[PBE] monoclinic indium scandium aluminum nitride InScAlN3 [Cm], on the lattice of InGaAlN3: electron band mass = 0.29 m_e
[PBE] trigonal C8 Pb1 Si7 [P3m1] (remark: doubtful: the gap is so narrow that the bands may be inverted): electron band mass = 0.39 m_e